Simulation summary

compound, system, method, remark, result
monolayer of WSe2, "one impact of a neutral 25 eV H atom, incident along the normal, on a line that passes 0.51 Å from Se at the top and 1.48 Å from W 1.7 Å below the top, slab at 0 K, depths below the host's highest atom, negative above it", r²SCAN molecular dynamics, "the pseudopotentials make the closest collision's repulsion too low; one trajectory, not a mean", instantaneous slab kinetic energy (t = 0.1 fs) 0.00 eV; instantaneous slab kinetic energy (t = 1 fs) 0.00 eV; instantaneous slab kinetic energy (t = 1.9 fs) 0.00 eV; instantaneous slab kinetic energy (t = 2.9 fs) 0.00 eV; instantaneous slab kinetic energy (t = 4.1 fs) 0.14 eV; instantaneous slab kinetic energy (t = 5.2 fs) 0.49 eV
clean Ge(100)-p(2×2) with buckled dimers, "one impact of a neutral 25 eV Ar atom, normal incidence, impact parameter 1.00 Å to Ge (1.6 Å below the top) and 1.57 Å to another Ge (3.0 Å below the top), slab at 0 K, depths below the host's highest atom, negative above it", r²SCAN molecular dynamics, "one trajectory, not a mean", instantaneous slab kinetic energy (t = 510.6 fs) 6.36 eV
pristine (100)-oriented Si0.5Ge0.5 surface with p(2×2)-ordered asymmetric dimers, "one impact of a neutral 15 eV Ar atom, incidence angle 0° from the normal, aimed 0.1 Å from the highest Si, line passing an Si (depth 0.9 Å) at 0.10 Å and an Ge (depth 3.1 Å) at 1.97 Å, 0 K, depths below the host's topmost atom, negative if above", r²SCAN molecular dynamics, "one trajectory, not a mean", instantaneous slab kinetic energy (t = 1.3 fs) 0.00 eV; instantaneous slab kinetic energy (t = 8.9 fs) 0.00 eV; instantaneous slab kinetic energy (t = 16.6 fs) 0.00 eV; instantaneous slab kinetic energy (t = 24.6 fs) 0.07 eV; instantaneous slab kinetic energy (t = 34.1 fs) 3.20 eV; instantaneous slab kinetic energy (t = 36.2 fs) 5.21 eV
bare Mo(110), "one impact of a neutral 35 eV Ar atom, incident along the normal, aimed at a point 0.1 Å from the middle of the widest gap between the top atoms, on a line that passes 1.56 Å from Mo at the top and 1.72 Å from Mo at the top, slab at 0 K, depths below the host's highest atom, negative above it", r²SCAN molecular dynamics, "one trajectory, not a mean", instantaneous slab kinetic energy (t = 201.9 fs) 11.85 eV; instantaneous slab kinetic energy (t = 413.6 fs) 7.07 eV